Computed values

- rhombohedral Cs5C16 (cesium carbide) [R-3m]: r2SCAN+rVV10 mass density 2.55 g/cc, formation energy with respect to competing phases 19 meV atom⁻¹, E_coh per atom 6.12 eV per atom, density of states at the Fermi energy 0.36 per eV per atom
- cubic Y6Al2O (yttrium aluminum oxide) [Fm-3m]: r2SCAN mass density 4.57 g/cc, formation energy with respect to competing phases 77 meV atom⁻¹, E_coh per atom 4.72 eV per atom, density of states at the Fermi energy 0.67 per eV per atom